{"formula": "corundum (Al2O3)", "case": "Fe interstitial defect (Fe_i), net magnetization 1 μB (q = -1), 2 μB (q = -2)", "xc": "HSE06", "remark": "one charge is never the lowest (negative U); the spin is unsure; a lower electronic state was found; one vibration describes it poorly; from an extrapolated curve; such values missed their lab check", "Huang–Rhys factor in charge state -2, starting from the geometry of charge state -1": 56}
{"formula": "α-quartz SiO2", "sg": "#154", "case": "C–vacancy defect pair (C_Si–V_O), net spin moment: 0 μB for charge 0, 1 μB for charge -1, metastable defect configuration for charge -1", "xc": "r2SCAN", "remark": "one vibration describes it poorly; such values missed their lab check", "Huang–Rhys factor in charge state 0, starting from the geometry of charge state -1": 83, "ħΩ (charge 0, 0/-1 configuration coordinate) [meV]": 22, "ħΩ (charge -1, 0/-1 configuration coordinate) [meV]": 18, "PL FWHM (0 K, hole capture, initial charge -1) [eV]": 0.55}
{"formula": "monoclinic ZrO2", "sg": "#14", "case": "N substituting for O (N_O), O site surrounded by 3 Zr atoms averaging 2.09 Å away, m_tot(q = +1) = 0 μB, m_tot(q = 0) = 1 μB", "xc": "DD-r2SCAN", "remark": "one charge is never the lowest (negative U); a lower electronic state was found; one vibration describes it poorly; from an extrapolated curve; such values missed their lab check", "Huang–Rhys factor in charge state 0, starting from the geometry of charge state +1": 100}